Computed values

| Compound | Symmetry | Functional | Result |
|---|---|---|---|
| ScCoIrIn | F-43m, #216 | DFT (r2SCAN) | magnetic moment 0.00 μB per atom |
| Mg2Rh3Al | Cmmm, #65 | DFT (r2SCAN) | nearest-neighbour bond length d(Rh–Al) 2.56 Å; nearest-neighbour bond length d(Mg–Rh) 2.64 Å |
| Fr4RbBr5 | Immm, #71 | r²SCAN+rVV10 | E_hull 51 meV per atom; D_calc 4.77 g/cm³; formation enthalpy with spin-orbit coupling -1.940 eV atom⁻¹ |
| AgAu12Al6 | R-3, #148 | DFT (r2SCAN) | ΔHf -0.23 eV atom⁻¹ |
| Au8Zn3 | C2/m, #12 | DFT (r2SCAN) | ρλ product along the least favorable axis 12.5 ×10⁻¹⁶ Ω m² |
| Y6Mg5Au | Cmmm, #65 | DFT (r2SCAN) | imaginary part of the interband dielectric function at 0.5 eV 49; imaginary part of the interband dielectric function at 0.75 eV 31; imaginary part of the interband dielectric function at 1 eV 22; imaginary part of the interband dielectric function at 1.25 eV 19; imaginary part of the interband dielectric function at 1.5 eV 19; imaginary part of the interband dielectric function at 2 eV 17 |
| NbNiRuGa | I-4m2, #119 | DFT (r2SCAN) | average volume of niobium atoms by Bader partitioning 12.9 Å3; average volume of nickel atoms by Bader partitioning 12.6 Å3; average volume of ruthenium atoms by Bader partitioning 17.4 Å3; average volume of gallium atoms by Bader partitioning 12.8 Å3 |
| PbZr2O2 | I4/mmm, #139 | DFT (r2SCAN) | wavelength of the dip in R(λ) 660 nm; reflectance at the dip minimum 31 % |
| C3H10Cl2N2O4 | P-1, #2 | r²SCAN+rVV10 | splitting of the top two valence bands 0.01 eV |
| Y6InP2Se3 | C2/m, #12 | DFT (r2SCAN) | Y 4d partial density of states at the Fermi level per eV per Y atom 0.44; In 5s partial density of states at the Fermi level per eV per In atom 0.005; In 5p partial density of states at the Fermi level per eV per In atom 0.40; P 3p partial density of states at the Fermi level per eV per P atom 0.056; Se 4p partial density of states at the Fermi level per eV per Se atom 0.068 |
| Cs2BaTa6O3Br15 | P-31c, #163 | r²SCAN+rVV10 | density of electronic states at εF 0.40 per eV per atom |
| K3PaNp2O9 | C2, #5 | r²SCAN+U | magnetic moment 0.00 μB per atom |
| Zr4AgSi4 | C2/m, #12 | DFT (r2SCAN) | CIELAB lightness L* 75; redness (a*) 0.00; b* coordinate in CIELAB colour space 3; C*ab 3 |
| NaYMnWO6 | P21 | r²SCAN+U | average volume of sodium atoms by Bader partitioning 8.2 Å3; average volume of yttrium atoms by Bader partitioning 11.9 Å3; average volume of manganese atoms by Bader partitioning 9.7 Å3; average volume of tungsten atoms by Bader partitioning 8.7 Å3; average volume of oxygen atoms by Bader partitioning 13.4 Å3 |
| C7H4AsF7N4S3 | P-1 | hybrid DFT (HSE06) | calculated band gap 2.43 eV |
| SrCuNi2F8 | Cmmm, #65 | r²SCAN+U | a-axis electron effective mass 10 m_0 |